| compound | symmetry | system | method | remark | result |
|---|---|---|---|---|---|
| unsupported 8-cation-layer Hf$_{0.5}$Zr$_{0.5}$O$_2$ (110) slab cleaved from the monoclinic P21/c phase | - | alternating planes of hafnium and zirconium, uptake of 3 NH$_3$ per 38 Å² cell on each face | r2SCAN+rVV10 | not checked against measurements; some molecules are loosely bound and turn easily; sensitive to the arrangement of H | mean Bader charge on O atoms coordinated to 3 cations on the higher-vacuum-level face -1.32 e; average bond length of 1-fold cation-coordinated OH at the termination with the higher vacuum level 2.06 Å; mean net charge per OH from Bader analysis (bound to 1 cation, higher-vacuum-level face) -0.72 e |
| Nb$_2$N | P$\bar{3}$1m | Y diffusing by the vacancy mechanism, replacing niobium, with a niobium-site vacancy as its partner | PBEsol on r2SCAN geometries | not checked against measurements | impurity–vacancy binding energy (positive if attractive) 0.16 eV |
| niobium in place of an tantalum atom in amorphous Ta$_4$N | - | avg. over sites | r2SCAN | a learned potential made the glass | QTAIM charge of Nb 0.47 e; Nb Bader volume 16.3 Å^3; magnetic moment per Nb atom 0 μB; shortest interatomic distance from Nb 2.16 Å |
| Ga-Zn-O in the amorphous phase (Ga:Zn at. ratio 1:1) | - | O atom (bonded to 3 Ga; to 3 Ga and 1 Zn without the defect; 3.37 Å from the defect) at interstitial H (charge -1; as a hydroxyl; nearest metals Zn at 2.2 Å, Zn at 2.3 Å, Ga at 2.4 Å, Ga at 2.5 Å and Zn at 2.6 Å) | r2SCAN | such values missed their lab check; a learned potential made the glass; metals trap two of the electrons; includes a lasting rearrangement of the glass | NQCC C_Q for ¹⁷O 4.67 MHz; quadrupole asymmetry parameter η 0.50 |